Calculated properties

When GeBiGa3Te7 (#156) (-0.75% biaxial strain in the (0001) plane) is calculated with rVV10, the computed electronic band gap is 0.00 eV. We ran LDA on NiCu (#187) (remark: doubtful) and found that its Fermi velocity averaged over the Fermi surface is 3.957 10⁵ m/s. When TaNbCo4 (#187) (spins ferromagnetic) is calculated with r2SCAN (remark: doubtful), the magnetic moment per atom is 0.82 Bohr magnetons per atom. We ran MACE-MPA-0 (machine-learned potential) on NbSi2 (Fm-3m) and found that its relative energy vs. the P6422 polymorph is 909.3 meV/atom. We ran PBE on MgGeN2 (R3m) and found that its average volume per atom is 12.3 Å³ per atom. When 3C-SiC is calculated with GFN1-xTB (tight binding), the relative energy vs. the P3m1 polymorph is -18.94 meV/atom. We ran r2SCAN on ScPb2BiO6 (#225) and found that its enthalpy of formation is -1.74 eV/atom. When AuGa3 (Amm2) (+1.5% biaxial strain in the (001) plane) is calculated with PBEsol (remark: doubtful), the energy difference ΔE with respect to the unstrained lattice is 2.524 meV/atom.